DFT results

ZnBeF4 (space group Cmcm) | r2SCAN | ΔE_f: -3.01 eV per atom
AlVP4O14 (space group P-1) | HSE06 | calculated band gap: 2.74 eV
CaAs2O6 (space group P-31m) | r2SCAN+rVV10 | mass density: 4.64 g/cm³ | ΔE vs. competing phases: -84 meV per atom | atomisation energy per atom: 4.83 eV per atom
Rh-Ga compound Rh3Ga4 (space group P4/mmm), (100) facet | r2SCAN+rVV10 | E_surf: 1.50 J m⁻²
strontium zinc telluride SrZn3Te4 (space group I-42m) | r2SCAN | magnetization M: 0.00 μB/atom
praseodymium manganese boride PrMnB4 (space group Pbam) | r2SCAN (remark: 4f moments left out) | magnetization M: 0.00 μB/atom
Tm2Ru2Sn (space group Fdd2) | r2SCAN (remark: 4f levels left out) | calculated band gap: 0.00 eV
cesium lead tin telluride Cs2PbSnTe4 (space group P-1) | r2SCAN+rVV10 | volume per atom: 44.2 Å³/atom
Zr3Mo2Si3C (space group P63/mcm), (11-20) surface | r2SCAN | E_surf: 2.18 J m⁻²
TmLuCl6 (space group R-3) | r2SCAN (remark: 4f moments left out) | magnetization M: 0.00 μB/atom
Zr15WN16 (space group Im-3m), (100) surface | the study of adsorption in HSE06 (starting from r2SCAN's structures) | hybrid-DFT (HSE06) adsorption energy for *H: -0.95 eV
CuGaSi2P4 (space group I-4) | r2SCAN | ΔE_f: -0.35 eV per atom
ordered RuGe0.5Si0.5(001) surface (space group Pmma) | r2SCAN | E_surf: 0.99 J m⁻²
Na-Mg-Ta-Ir compound NaMgTaIr (space group P4/nmm) | r2SCAN | B_0: 44 GPa
copper scandium selenide Cu4ScSe4 (space group P-3m1), (01-12) facet | r2SCAN | E_vac − E_F: 4.95 eV
Ag24BiO4(PO4)7 (space group I23) | r2SCANh | calculated band gap: 0.80 eV